HSE06 run on ordered Ga₀.₈Al₀.₂P₀.₂Sb₀.₈(112̄0) surface (R3m), 4.2 Å slab finished: electron affinity (EA) = 3.59 eV
HISS run on BaAgF₅(010) surface (P1̄), 13.5 Å slab finished: electron affinity (EA) = 6.27 eV